DFT results

Substitutional arsenic (As_{C}) in C (Fd-3m, no. 227) (charge 0, spin 1/2, about C3v symmetry, nucleus: C with 4 C at 1.54 to 1.56 Å, 2.96 Å from the atom with the most spin, mean of 3 alike) was studied in DD-PBE0 on HSE06 geometries (remark: the cell is far too small for this state), where its ¹³C Fermi contact term a equals 43.5 MHz, its b(¹³C) (where A∥ = a + 2b) equals 0.83 MHz and its ∫(ρ↑ − ρ↓) dV over the atom's Voronoi cell equals 0.012 electrons.
Tungsten at an interstitial site (W_{i}) in alpha-Al2O3 (R-3c, no. 167) was studied in DD-RSH-CAM (remark: the guest may have taken a host atom's site), where its nearest-neighbour W–O distance, charge state +5 equals 1.82 Å, its nearest-neighbour W–O distance, charge state +4 equals 1.90 Å and its nearest-neighbour W–O distance, charge state +3 equals 2.01 Å.
Cobalt at the indium position (Co_{In}) in bixbyite In2O3 (Ia-3, no. 206) (ground-state structure at each charge state q) was studied in HSE (remark: the supercell may bias an open shell's anisotropy; not checked against measurements), where its ε(+1/0) − E_VBM at ΔV/V = -1.5% (hydrostatic) equals 0.974 eV, its ε(+1/0) − E_VBM at ΔV/V = +1.5% (hydrostatic) equals 0.840 eV, its defect level (+1/0) above E_v with -2% biaxial strain in the (001) plane, in the energetically preferred orientation equals 0.944 eV, its defect level (+1/0) above E_v with +2% biaxial strain in the (001) plane, in the energetically preferred orientation equals 0.766 eV, its (+1/0) charge transition level above the VBM at -1% strain under uniaxial stress along [110], most favorable defect orientation equals 0.917 eV and its (+1/0) charge transition level above the VBM at +1% strain under uniaxial stress along [110], most favorable defect orientation equals 0.893 eV.
Within transition-state theory on HSE06-D3(BJ)//r2SCAN+rVV10, RuO4 adsorbed on amorphous WO3 with 4.1 OH/nm² (model of the native oxide on W) (1.46 nm² supercell) (remark: not checked against measurements; one patch of a glass that a learned potential made) is found to have an Arrhenius E_a for molecular desorption at 250 °C of 0.46 eV, a base-10 logarithm of the rate constant for desorption of the intact molecule in s⁻¹ at 150 °C of 10.1, a base-10 logarithm of the rate constant for desorption of the intact molecule in s⁻¹ at 250 °C of 11.2, a base-10 logarithm of the rate constant for desorption of the intact molecule in s⁻¹ at 350 °C of 11.9 and a base-10 logarithm of the rate constant for desorption of the intact molecule in s⁻¹ at 450 °C of 12.4.
F_O in amorphous In-Ga-Zn-O (In:Ga:Zn = 3:2:1) (O site, originally CN = 4 with r(O–Ga) = 1.88, 1.89 Å and r(O–In) = 2.25, 2.29 Å, E_C − E_F = 0, w.r.t. ½F2 and ½O2) was studied in DD-PBE0 (remark: a learned potential made the glass; not checked against measurements; one site in one model; includes a lasting rearrangement of the glass), where its energy required to form the defect in charge state -1 equals 0.45 eV.
an O vacancy with added NH near the interface of amorphous SiO2 on amorphous InGaZnO4 (model 2) (6.6 Å into the amorphous InGaZnO4 from interface 1) was studied in HSE (remark: one site in one model; the passivant doesn't stay bonded at the defect; not checked against measurements), where its binding energy (positive if bound) relative to a free NH radical, charge +1 before and after equals 4.54 eV, its binding energy (positive if bound) relative to a free NH radical, charge 0 before and after equals 5.71 eV and its NH binding energy E_b (vs. free radical, E_F at the a-InGaZnO4 CBM, positive = bound) equals 5.71 eV.
Within r2SCAN+rVV10, a single Ir adatom on bare β-Mo2N(001) (unreacted with the surface) (remark: this method missed its lab check; rests on an intact structure that is metastable against reacting with the surface; the slab's magnetism may be an artefact) is found to have an adatom adsorption energy vs. free atom, sign chosen so that positive means bound of 6.41 eV.
Within ωB97M-V/C-PCM//B3LYP-D4, the cleavage of the Si–N bond in the silicon nitride model cluster Si(NHSiH3)2F-NHSiH3 by aqueous HF2⁻ in the presence of NH4⁺ (associative reaction path, 1 M etchant as a preformed complex, 3 added explicit waters) (remark: this method missed its lab check; the change with temperature is unreliable; ωB97M-V's Si-N barriers are far below those from measured etch rates) is found to have a log10(k_Eyring/s⁻¹) per bond at 80 °C with 1 mol/L pre-associated etchant of 2.7.
Within r2SCAN+rVV10, zinc blende AlN with Zn on 8.33% of the cation sites and Si on 8.33% of the cation sites (stress-free, one quasi-random Al40Zn4Si4N48 cell) is found to have an effective coordination number (ECN) of N of 3.9 and an average first-shell bond length of N of 1.879 Å.
Within r²SCAN, an O atom (bonded to 2 Ga and 1 Zn; 3.91 Å from the defect) at an O vacancy (charge +2; the missing O was bonded to 1 Ga and 3 Zn; nearest metals Zn at 2.1 Å, Zn at 2.6 Å, Zn at 2.7 Å, Ga at 2.9 Å and In at 3.5 Å) in InGaZnO4 in the amorphous state (remark: such values missed their lab check; a learned potential made the glass) is found to have an oxygen-17 quadrupolar coupling C_Q of 3.66 MHz and a η_Q of 0.69.
a slab model of the orthorhombic Pbcn Hf0.5Zr0.5O2 (001) surface (free-standing, 8 cation layers) (indexed with a = 5.0 Å, b = 5.7 Å, c = 5.2 Å, alternating Hf/Zr layers, no adsorbates) was studied in HSE06 on r2SCAN+rVV10 geometries (remark: not checked against measurements), where its E_surf (mean of both faces) equals 1.6 J m⁻², its energy difference E − E_m (m: bulk monoclinic P21/c phase) equals 432.5 meV per cation, its total energy of the corresponding bulk phase relative to the bulk m-phase (P21/c) equals 84.5 meV per cation and its abs(E_vac(top face) − E_vac(bottom face)) equals 0.00 eV.
A gain peak (mostly the Si-H stretch of SiH bonded to Ge and two Si) in the infrared difference spectrum (after less before, reacting groups only, field normal to the surface, 20 cm-1 line width) of the step SiH4(g) → SiH3* + H* (at the two atoms of one dimer (bare Si and bare Ge)) on otherwise H-covered Si(001)-2×1 (2.4 nm² cell) was studied in r2SCAN+rVV10 (remark: not checked against measurements; this method's intensities are noisy on Si and Ge, and weak ones by twofold or more; the product may have lower forms), where its IR intensity increase ΔI per cell, as one line of the same peak height equals 14 km/mol.
Within GGA-PBEsol, a 2-atom Pt cluster on Cu(111) (lowest form found, unreacted with the surface) (remark: the same calculation in r2SCAN+rVV10 missed its lab check; the program warned about an electronic state) is found to have an E_b/n relative to isolated gas-phase atoms (positive = bound) of 5.19 eV.
PH3 on δ-Ni2Si(100), Ni-terminated, in the b < a < c axis setting was studied in RPBE//rev-vdW-DF2 (remark: the same calculation in rev-vdW-DF2 missed its lab check on binding energies), where its harmonic Gibbs free energy of adsorption at 10 Pa and 200 °C equals 0.07 eV, its harmonic Gibbs free energy of adsorption at 10 Pa and 300 °C equals 0.29 eV and its harmonic Gibbs free energy of adsorption at 10 Pa and 400 °C equals 0.50 eV.
Within r2SCAN-D4//ωB97X-D3(BJ), the gas-phase dissociative electron attachment e⁻ + n-C3F7I → CF3CF2CFI⁻ + F (parent molecule: heptafluoro-1-iodopropane) (remark: not checked against measurements) is found to have a thermochemical threshold E_th(0 K) of 2.51 eV.
the gas-phase formation of GeH3OCH3 and H2 from GeH4 and CH3OH by protonolysis was studied in transition-state theory with Eckart tunneling on ωB97M-V//ωB97X-D3(BJ) (remark: this method missed its lab check on rates), where its common logarithm of the high-pressure limiting rate coefficient in cm³ molecule⁻¹ s⁻¹ at 100 °C equals -36.9, its common logarithm of the high-pressure limiting rate coefficient in cm³ molecule⁻¹ s⁻¹ at 200 °C equals -31.8, its common logarithm of the high-pressure limiting rate coefficient in cm³ molecule⁻¹ s⁻¹ at 300 °C equals -28.4 and its common logarithm of the high-pressure limiting rate coefficient in cm³ molecule⁻¹ s⁻¹ at 400 °C equals -26.0.
Within rev-vdW-DF2//r2SCAN+rVV10, tetrakis(dimethylamido)hafnium adsorbed on a full inhibitor layer of C6H6 (bound by C6H6 → C6H6*; 2.5 per nm²), less one molecule per cell, on clean Ru(0001) (1.57 nm² supercell) (remark: not checked against measurements; the inhibitors move aside, over an unknown barrier) is found to have a molecular adsorption energy (negative if bound) of -0.67 eV.
Within r²SCAN, a Ga atom (bonded to 4 O; 3.66 Å from the defect) at interstitial H (charge -1; as a hydroxyl; nearest metals In at 2.6 Å, In at 2.6 Å, In at 3.2 Å, Ga at 3.2 Å and In at 3.3 Å) in amorphous In-Ga oxide (In:Ga = 3:1) (remark: such values missed their lab check; a learned potential made the glass; it may ionize in a larger cell; metals trap two of the electrons, and in HSE06 such forms are almost never as stable as charge +1) is found to have a nuclear quadrupole coupling constant C_Q of ⁷¹Ga of -14.5 MHz and a η_Q of 0.76.
The reaction Si-C + HF → Si-F + H-C of one molecule with one Si-C bond in amorphous SiBCN network in which 8% of the atoms are hydrogen (simulation cell Si28B24N54C8H10) (one site picked for a low-lying TS, d(Si–C) = 1.98 Å, attacked Si bound to 3 N + 1 C, leaving C to 1 B + 3 Si, ∠Si–C–X = 97°, 102°, 136°) was studied in rev-vdW-DF2 on r2SCAN+rVV10 geometries (remark: the same calculation in r2SCAN+rVV10 missed its lab check on reaction energies; the glass is a bond-switching model; other bonds change too; this glass's gap and easiest reactions may be those of defects; the molecule splits at another bond first), where its energy of reaction from the separated gas molecule and glass, negative when energetically favored equals 1.31 eV.
solid CH3GeNO (SMILES O=C=[N][GeH3]) (molecular crystal, space group Pnma, Z = 4) was studied in r2SCAN+rVV10//rev-vdW-DF2 (remark: the same calculation in rev-vdW-DF2 missed its lab check on differences between like compounds), where its static sublimation energy without vibrational contributions equals 60.2 kJ mol⁻¹ and its subl. enthalpy (298 K) equals 53.9 kJ mol⁻¹.
SiH/NiSi2(111) adlayer system with Si termination (surface cell area 1.15 nm²) was studied in optB88-vdW//rev-vdW-DF2 (remark: not checked against measurements), where its mean reaction energy per adsorbate for forming the adlayer from SiH4(g) and H2(g), at 0.9 nm⁻² equals -0.07 eV, its mean reaction energy per adsorbate for forming the adlayer from SiH4(g) and H2(g), at 5.2 nm⁻² equals -0.44 eV and its mean reaction energy per adsorbate for forming the adlayer from SiH4(g) and H2(g), at 9.5 nm⁻² equals -0.17 eV.
the gas-phase reaction Ti(NMe2)3(SMe) → Ti(NMe2)3 + SMe was studied in r2SCAN-D4//PBE0-D3(BJ) (remark: not checked against measurements), where its BDE at 298 K equals 336.6 kJ mol⁻¹.
Within HISS, oxygen vacancy in amorphous mixed In–Zn oxide, metal ratio In:Zn = 1:1 (162-atom supercell, sample 5, E_F at the CBM, referenced to ½O2) (remark: a learned potential made the glass; not checked against measurements) is found to have an E_f at the most stable site (q = 0) of 2.87 eV.
Within r2SCAN-D4//ωB97X-D3(BJ), the gas-phase ion-pair formation e⁻ + SnMeI3 → SnMeI2⁺ + I⁻ + e⁻ (remark: not checked against measurements) is found to have a thermochemical threshold E_th(0 K) of 6.77 eV.
W on Hf's site in a stack of orthorhombic Hf0.5Zr0.5O2 between W(001) electrodes (1.7 Å from the electrode surface plane at interface 1, coordinated by 6 O, 7.5×10¹³ cm⁻²) was studied in r²SCAN (remark: one site in one model; the defect moves or rebonds away from this site; includes another atom's leaving its site; another form of the defect shifts it differently; only its sign was checked against measurements), where its electron barrier shift (positive for an increase in effective work function) equals 0.28 eV.
Within PW6B95-D3(BJ)//ωB97X-D3(BJ), the gas-phase abstraction Cu(iPr-amd) + H → Cu(CH3CH(CH2)NC(CH3)NCH(CH3)CH3) + H2 (iPr-amd: N,N'-diisopropylacetamidinate) (remark: the same calculation in ωB97M-V missed its lab check on activation energies) is found to have a Δ‡H at 298 K (doublet PES, referenced to separated reactants) of 4.0 kJ mol⁻¹.
Within transition-state theory on r2SCAN+rVV10, the reaction [C6H4S]H* + RuO4 → [C6H4S]ORuO2(OH)* at a full inhibitor layer of benzenethiol (bound by PhSH + NH2* → C6H5S* + NH3; 3.4 per nm²), less one molecule per cell, on amorphous Si3N4 with 4.3 NH2 and 4.3 NH per nm² (1.16 nm² cell, gas at 10 Pa) (remark: not checked against measurements; from a constrained structure, not a true saddle; its edge-sharing tetrahedra may be unusually reactive; one patch of a glass that a learned potential made; the slab has a lower form; the true top may be higher; with estimated vibrations) is found to have an Arrhenius activation energy E_a with the adsorbed state as initial state, T = 250 °C of 0.85 eV, a base-10 logarithm of the Arrhenius A factor for reaction from the adsorbed precursor state in s⁻¹ at 250 °C of 11.4, a decadic logarithm of the rate coefficient in s⁻¹ for reaction out of the adsorbed state at 250 °C of 3.2, a log10 of the rate constant of the reverse reaction in s⁻¹ at 250 °C of -4.7 and a log10 γ (γ = reaction probability per collision) at 250 °C of -7.7.
CH3Br on Si-terminated NbSi2(10-12) was studied in rev-vdW-DF2, where its zero-point energy change on adsorption (ΔZPE) equals 0.02 eV, its q_Bader(ads) equals 0.00 e, its work-function difference between the surface with and without the adsorbate, one adsorbate per 1.53 nm² equals -0.52 eV and its highest-frequency harmonic mode of the adsorbate equals 3102 cm-1.
The γ-line for a rigid shift of 1/2[1-10] on the (111) plane of Ge (Fd-3m, no. 227) (shuffle set, p = 2×10²⁰ cm⁻³) was studied in HSE06 on r2SCAN geometries (remark: not checked against measurements; the cell has little or no gap), where its γ_us (normal relaxation only) equals 1596 mJ/m².
Chlorine at an interstitial site (Cl_{i}) in tetragonal rutile SnO2 was studied in DD-RSH-CAM (remark: a lower state may be missing; a charge may not be stable; this method missed its lab check on levels), where its ZPL position for hole capture by a center of charge -1 equals 3.54 eV, its structural relaxation energy after a defect of charge -1 captures a hole equals 1.80 eV, its mean phonon energy ħω for hole capture at q = -1 equals 39 meV, its Huang–Rhys factor S (lower bound, hole capture, q = -1) equals 45.9, its classical hole capture barrier (q = -1) equals 0.43 eV and its emission peak energy for radiative hole capture in charge state -1 equals 1.75 eV.
the reaction Mo(N(CH3)2)4* → Mo(CH3NCH2)(N(CH3)2)3* + H* on Mo(110) precovered with 4.6 NH per nm² (surface cell area 1.75 nm²) was studied in rev-vdW-DF2, where its d_TS(C-H), breaking bond equals 1.51 Å, its ν_imag of the transition state (magnitude, slab frozen) equals 1051 cm-1, its net adsorbate charge at the transition state from Bader analysis equals -0.95 e and its zero-point energy correction to the forward activation energy equals -0.16 eV.
Within GGA-PBEsol, the band of the O-H stretch of hydrogen-bonded OH bonded to Si (the highest in wavenumber of 3 such; one mode per cell) at the reacting site before the step O-H* + HfCl4 → O-HfCl3* + HCl on a-SiO2 (4.1 OH/nm²) (cell area 1.5 nm²) (remark: not checked against measurements; one small patch, and a learned potential made the glass; rough, from few k-points) is found to have a sum of the two in-plane components of the infrared intensity per cell of 920 km/mol.